First-principles data

Compound & Space group & System & Method & Remark & Result \\
\hline
LaPd$_3$Au$_2$ & P6/mmm, #191 & - & r²SCAN+SOC & - & calculated band gap 0.00 eV \\
Nb$_2$TiAlC$_2$ & P6$_3$mc, #186 & - & GGA-PBEsol & - & E$_{form}$ -0.72 eV atom⁻¹ \\
ordered GaAs$_{0.75}$Sb$_{0.25}$ & P3m1, #156 & - & SG4 & - & E$_{form}$ -0.19 eV atom⁻¹ \\
ordered Sn$_{0.5}$Ge$_{0.125}$Si$_{0.375}$ & R3m, #160 & - & LDA & - & lowest ω$_{opt}$(Γ) (< 0 if imaginary) 32.30 cm⁻¹ \\
KAgC$_2$ & P4/mmm, #123 & - & HISS & - & lowest ω$_{opt}$(Γ) (< 0 if imaginary) 69.18 cm⁻¹ \\
ordered Mg$_{0.25}$Hg$_{0.75}$Se & Pm-3m, #221 & - & r²SCAN & - & volume 23.0 A^3/atom \\
Y$_2$CBr$_2$ & R-3m, #166 & +1.2% shear deformation between [11-20] and [0001] & r²SCAN+D3(BJ) & - & strain energy 0.101 meV/atom; tangential stress 0.114 GPa \\
Ag$_2$CdSiO$_4$ & I-42m, #121 & - & r²SCAN & - & lowest ω$_{opt}$(Γ) (< 0 if imaginary) 18.54 cm⁻¹ \\
SnTe & R-3m, #166 & biaxial ε$_∥$ = +1.5%, (0001) plane & r²SCAN+rVV10 & - & ε$_{zz}$ (z normal to the (0001) plane) -1.837 % \\
PbFe$_2$I$_6$ & C2/m, #12 & - & PBEsol+SOC & - & largest atomic spin magnetic moment 3.379 Bohr magnetons; maximum absolute local orbital moment 0.166 Bohr magnetons \\
ordered Sn$_{0.5}$Si$_{0.5}$O$_2$ & I-4, #82 & - & GGA-PBEsol & - & volume 17.9 A^3/atom \\
Hg$_3$ZnSeSTe$_2$ & Amm2, #38 & - & GGA-PBEsol & - & VRH shear modulus G 15.45 GPa; polycrystalline Young's modulus (Hill) 42.02 GPa; maximum zone-centre phonon frequency ω$_{max}$ of the modelled cell 236.9 cm⁻¹; Hg$_3$ZnSe$_2$Te$_2$–Hg$_3$ZnS$_2$Te$_2$ mixing energy (Amm2 endmembers as reference) -3.186 meV/atom; isotropic Poisson ratio (VRH) 0.360; polycrystalline P-wave velocity 3.087 km/s \\
Ag$_2$TiF$_6$ & P-31m, #162 & - & AM05 & - & E$_{form}$ -2.38 eV atom⁻¹ \\
In$_4$S$_2$Te$_3$Se & P1, #1 & biaxial ε$_∥$ = -1%, (010) plane & r²SCAN & - & lowest ω$_{opt}$(Γ) (< 0 if imaginary) 34.08 cm⁻¹ \\
Na2TeO4 & I4/mmm & - & r²SCAN & - & lowest ω$_{opt}$(Γ) (< 0 if imaginary) 62.53 cm⁻¹; orientationally averaged electronic relative permittivity ε$_r$,∞ 3.124; mean long-wavelength refractive index 1.768; linear birefringence (e-ray index minus o-ray index) -0.108 \\
2H-YCuO2 & P63/mmc & - & r²SCAN & - & median optical transition energy 6.786 eV \\
TiTa$_2$Sb & P4$_2$/mmc, #131 & in the unit cell of TiV$_2$Sb & r²SCAN+D3(BJ) & - & D(E) averaged from about 0.2 eV below to about 0.2 eV above E$_F$ 0.863 states/eV per atom \\
CuGaCl$_4$ & I-4, #82 & - & r²SCAN & doubtful: it relaxed to a cell whose proportions differ from the given one's by over 8% & lowest ω$_{opt}$(Γ) (< 0 if imaginary) 55.18 cm⁻¹ \\
SrMgZnGa$_2$ & I-4m2, #119 & at a pressure of 3 GPa & optB88-vdW & - & volume 21.0 A^3/atom \\
Mg$_2$CdO$_3$ & P-3m1, #164 & biaxial ε$_∥$ = -0.8%, (10-10) plane & r²SCAN & - & strain energy 1.562 meV/atom; average in-plane normal stress (+ tensile, − compressive) -2.741 GPa \\
YIn$_2$AlN$_4$ & Pm, #6 & - & GGA-PBEsol & - & E$_{form}$ -0.69 eV atom⁻¹ \\
ordered VGe$_{0.75}$Sn$_{0.25}$ & R3m, #160 & - & r²SCAN & - & D(E) averaged from about 0.2 eV below to about 0.2 eV above E$_F$ 0.833 states/eV per atom \\
Ta2TiVC4 & Pmm2 & - & GGA-PBEsol & without LO-TO splitting & highest-frequency Γ mode without LO–TO splitting 703 cm⁻¹ \\
Sr4BaS5 & I4/mmm & - & LDA & - & volume 26.8 A^3/atom \\